Calculated properties

Formula & Symmetry & Theory & Calculated band gap Eg [eV] \\
\hline
Nb4Bi4PbCaO18 & Cm & HSE06 & 3.50 \\
La3O3Se & R-3 & r2SCAN+rVV10 & 0.27 \\